DFT results

## triclinic Pd6P5S7 (P1)
r²SCAN results
average volume per atom: 19.1 Å³ per atom

## cubic K24Mg3HgI32 (Pm-3m)
r2SCAN+rVV10 results
mass density: 3.29 g cm⁻³
E_hull (compound itself excluded from the hull): 25 meV/atom
atomization energy per atom: 2.78 eV per atom

## tetragonal LaB3N (I4/mmm), (001) surface
r²SCAN results
specific surface energy: 1.33 J/m²

## cubic Nb9O (Im-3m)
r²SCAN results
bulk modulus: 187 GPa

## cubic NaSr7O7F (P213), (100) surface
PBEsol results
specific surface energy: 0.54 J/m²

## monoclinic AgGeTeO6 (C2)
r²SCAN results
mass density: 6.24 g cm⁻³
E_hull (compound itself excluded from the hull): 13 meV/atom
atomization energy per atom: 3.97 eV per atom

## CoCuZnGa (F-43m), no spin
r²SCAN results
average volume per atom: 12.0 Å³ per atom

## alpha-Y2Si2O7, (010) surface
r²SCAN results
specific surface energy: 0.97 J/m²